With ωB97X-D3(BJ), we obtain for the gas-phase insertion Ga(CH3)3 + SiH2 → Ga(SiH2CH3)(CH3)2 a Hirshfeld charge of the gallium atom in the product of 0.42 e and a Hirshfeld charge of the silicon atom in the product of 0.16 e.